Simulation summary

orthorhombic Zn7S6Se [Imm2], -1.5% equibiaxial strain in (001); DFT-r2SCAN; unit-cell edge length a: 3.778 Å; unit cell dimension b: 26.48 Å; c: 5.518 Å; ρ: 4.385 g/cm^3; average distance from each atom to its closest neighbor: 2.330 Å; minimum first-shell coordination distance d_min of Zn: 2.318 Å
monoclinic Nb3CN2 [C2/m], -0.75% equibiaxial strain in (001); DFT-PBEsol; unit-cell edge length a: 10.25 Å; unit cell dimension b: 3.089 Å; c: 8.819 Å; ρ: 8.342 g/cm^3; average distance from each atom to its closest neighbor: 2.178 Å; minimum first-shell coordination distance d_min of C: 2.169 Å
orthorhombic Al3Cd5 [Amm2], -1% equibiaxial strain in (001); DFT-PBEsol; unit-cell edge length a: 5.133 Å; unit cell dimension b: 5.622 Å; c: 10.98 Å; ρ: 6.741 g/cm^3; average distance from each atom to its closest neighbor: 2.785 Å; minimum first-shell coordination distance d_min of Cd: 2.810 Å
orthorhombic NiPdSi2 [Pmc21]; DFT-PBE; unit-cell edge length a: 3.399 Å; unit cell dimension b: 5.928 Å; c: 5.409 Å; ρ: 6.742 g/cm^3; average distance from each atom to its closest neighbor: 2.348 Å